First-principles data

1. LaThSiO4N [P21/c]: r²SCAN net spin moment 0.0 Bohr magnetons per atom
2. KGd2H2Se2(10-10) surface [P63/mmc]: r²SCAN work function Φ 2.7 eV
3. CuAlO2 [I-4m2]: HSE calculated direct band gap 4.45 eV
4. ZrSn2 [Fddd]: HSE average volume per atom 23 Å³/atom
5. AlNb(P2O7)2 [P21]: r²SCAN net spin moment 0.0 Bohr magnetons per atom
6. Mg3Sc6Zr2Te14Se2 [R3m]: HSE calculated bandgap 0.8 eV
7. Rb2Ir3Ge2As [Cmcm]: r²SCAN formation enthalpy -0.4 eV per atom
8. Y2CTe [P63/mmc]: r²SCAN+rVV10 calculated density 5.93 g/cm³, E_coh 5.84 eV per atom, N(EF) 0.095 per eV per atom